Computed values

When YAcNb$_2$O$_8$ (yttrium actinium niobium oxide) in I$\bar{4}$, No. 82 is calculated with r2SCAN+rVV10, the volume is 14 Å3/atom.